First-principles data

## Ga3Al2P4Sb (R3m), -1.5% biaxial strain in the (11-20) plane
GFN1-xTB (tight binding) results
energy relative to the unstrained cell: 4.072 meV/atom
mean in-plane stress, positive in tension: -1.975 GPa